{"compound": "Fm-3m ScAs(100) on Fm-3m HgF2(110), fit 2", "method": "r2SCAN+rVV10 with HSE06 band edges", "remark": "this method failed a lab check: a barrier's change between two metals on one substrate", "E_c − E_F at the interface [eV]": -0.277, "E_F − E_v at the interface [eV]": 2.76}
{"compound": "cubic MgS(100)/cubic CsHgF3(100) interface", "method": "r2SCAN+rVV10", "separation work [J/m²]": 1.44, "shortest nearest-neighbor distance across the interface [angstrom]": 1.89, "interface dipole (ID) [eV]": 0.410}